## uranium diantimonide in P4/nmm
DFT-PBEsol results
remark: not the ground state
c13: 44.82 GPa
c33: 134.8 GPa
c44: 33.02 GPa
largest local spin magnetic moment μ_spin: 1.700 μ_B
Hill-averaged Poisson ratio: 0.306
v_L (polycrystal): 3.600 km s⁻¹
measured: ordered moment 1.9 μB (ZrSiS type, for U)

## GaTi2N in R-3m
hybrid DFT (HSE06) results
c13: 94.30 GPa
c33: 321.0 GPa
c44: 101.3 GPa
Hill-averaged Poisson ratio: 0.230
v_L (polycrystal): 7.513 km s⁻¹
polycrystalline shear wave velocity: 4.450 km s⁻¹

## Ni9Rh2Cr in P4/mmm
DFT (r2SCAN) results
c13: 164.1 GPa
c33: 290.5 GPa
c44: 136.6 GPa
largest local spin magnetic moment μ_spin: 2.754 μ_B
Hill-averaged Poisson ratio: 0.290
v_L (polycrystal): 5.967 km s⁻¹

## ZrPbN2 in R-3m
DFT (r2SCAN) results
c13: 77.85 GPa
c33: 317.5 GPa
c44: 76.02 GPa
Hill-averaged Poisson ratio: 0.244
v_L (polycrystal): 5.617 km s⁻¹
polycrystalline shear wave velocity: 3.268 km s⁻¹

## SrSnTeO6 in P312
DFT-PBEsol results
c13: 51.83 GPa
c33: 99.60 GPa
c44: 40.27 GPa
Hill-averaged Poisson ratio: 0.293
v_L (polycrystal): 5.357 km s⁻¹
polycrystalline shear wave velocity: 2.897 km s⁻¹

## γ-molybdenum monocarbide in P-6m2
DFT-PBEsol results
c13: 178.1 GPa
c33: 891.1 GPa
c44: 275.9 GPa
Hill-averaged Poisson ratio: 0.220
v_L (polycrystal): 8.972 km s⁻¹
polycrystalline shear wave velocity: 5.374 km s⁻¹
measured: MoC (hexagonal): Poisson's ratio 0.204

## Eu2Zn2GeSn in P-6m2
HSE12s results
remark: doubtful: it relaxed to a cell whose proportions differ from the given one's by over 8%
c13: 24.38 GPa
c33: 47.04 GPa
c44: 33.88 GPa
largest local spin magnetic moment μ_spin: 7.015 μ_B
Hill-averaged Poisson ratio: 0.189
v_L (polycrystal): 3.661 km s⁻¹

## IrKS2 in P-3m1
HISS results
c13: 38.85 GPa
c33: 122.0 GPa
c44: 33.92 GPa
Hill-averaged Poisson ratio: 0.261
v_L (polycrystal): 4.880 km s⁻¹
polycrystalline shear wave velocity: 2.774 km s⁻¹

## SrPbSTe in R3m
DFT-PBEsol results
c13: 34.84 GPa
c33: 66.75 GPa
c44: 37.11 GPa
Hill-averaged Poisson ratio: 0.270
v_L (polycrystal): 3.561 km s⁻¹
polycrystalline shear wave velocity: 2.000 km s⁻¹

## D022 ZrAl3 in I4/mmm
DFT-PBEsol results
c13: 48.10 GPa
c33: 210.1 GPa
c44: 93.58 GPa
Hill-averaged Poisson ratio: 0.182
v_L (polycrystal): 7.366 km s⁻¹
polycrystalline shear wave velocity: 4.591 km s⁻¹

## Mo2PbCaO8 in I-4
DFT-PBEsol results
c13: 52.40 GPa
c33: 107.5 GPa
c44: 28.22 GPa
50th-percentile optical transition energy: 6.647 eV
Hill-averaged Poisson ratio: 0.324
v_L (polycrystal): 4.563 km s⁻¹

## Au2TeBr6 in R-3
rev-vdW-DF2 results
c13: 10.77 GPa
c33: 23.99 GPa
c44: 5.25 GPa
Hill-averaged Poisson ratio: 0.381

## Ca4N2BrI in R-3m
DFT (r2SCAN) results
c13: 25.14 GPa
c33: 103.7 GPa
c44: 31.56 GPa
Hill-averaged Poisson ratio: 0.229
v_L (polycrystal): 5.371 km s⁻¹
polycrystalline shear wave velocity: 3.184 km s⁻¹

## BeCdHgSe3 in P3m1
DFT (r2SCAN) results
c13: 41.74 GPa
c33: 116.2 GPa
c44: 16.21 GPa
Hill-averaged Poisson ratio: 0.363
v_L (polycrystal): 3.554 km s⁻¹
polycrystalline shear wave velocity: 1.650 km s⁻¹

## CoZnNaH6 in P312
DFT (r2SCAN) results
c13: 16.42 GPa
c33: 48.68 GPa
c44: 11.71 GPa
Hill-averaged Poisson ratio: 0.289
v_L (polycrystal): 4.890 km s⁻¹
polycrystalline shear wave velocity: 2.665 km s⁻¹

## VLaS4 in I41/a
DFT (r2SCAN) results
c13: 50.62 GPa
c33: 84.86 GPa
c44: 19.17 GPa
Hill-averaged Poisson ratio: 0.376
v_L (polycrystal): 4.851 km s⁻¹
polycrystalline shear wave velocity: 2.163 km s⁻¹

## TiS in P63/mmc
hybrid DFT (HSE06) results
c13: 98.00 GPa
c33: 359.6 GPa
c44: 184.1 GPa
Hill-averaged Poisson ratio: 0.256
v_L (polycrystal): 7.782 km s⁻¹
polycrystalline shear wave velocity: 4.455 km s⁻¹

## NiPt5Zn4 in P4/mmm
rVV10 results
c13: 151.5 GPa
c33: 199.4 GPa
c44: 74.34 GPa
largest local spin magnetic moment μ_spin: 0.777 μ_B
magnetocrystalline anisotropy energy E_MCA (positive favors an easy axis): -0.083 meV per atom
MCA energy density (+ easy axis, − easy plane): -0.901 MJ/m³

## WCo2Zn in P4/mmm
WC results
c13: 188.9 GPa
c33: 301.1 GPa
c44: 161.4 GPa
Hill-averaged Poisson ratio: 0.294
v_L (polycrystal): 5.574 km s⁻¹
polycrystalline shear wave velocity: 3.013 km s⁻¹

## ZrMgS2 in P63/mmc
DFT (r2SCAN) results
c13: 68.13 GPa
c33: 216.3 GPa
c44: 75.70 GPa
Hill-averaged Poisson ratio: 0.233
v_L (polycrystal): 6.936 km s⁻¹
polycrystalline shear wave velocity: 4.090 km s⁻¹

## GaMn6Ge in P4/mmm
rVV10 results
remark: not the ground state
c13: 161.4 GPa
c33: 186.2 GPa
c44: 130.9 GPa
largest local spin magnetic moment μ_spin: 1.740 μ_B
magnetocrystalline anisotropy energy E_MCA (positive favors an easy axis): 0.167 meV per atom
MCA energy density (+ easy axis, − easy plane): 2.190 MJ/m³

## SnAlO3 in P-31m
DFT-PBEsol results
c13: 54.37 GPa
c33: 158.6 GPa
c44: 24.00 GPa
Hill-averaged Poisson ratio: 0.314
v_L (polycrystal): 6.064 km s⁻¹
polycrystalline shear wave velocity: 3.161 km s⁻¹

## AsSeBr in P63mc
rev-vdW-DF2 results
c13: 11.92 GPa
c33: 32.90 GPa
c44: 9.96 GPa
Hill-averaged Poisson ratio: 0.261

## AlGa4AgSe8 in P-42m
DFT-PBEsol results
c13: 26.00 GPa
c33: 48.42 GPa
c44: 20.64 GPa
Hill-averaged Poisson ratio: 0.282
v_L (polycrystal): 3.578 km s⁻¹
polycrystalline shear wave velocity: 1.972 km s⁻¹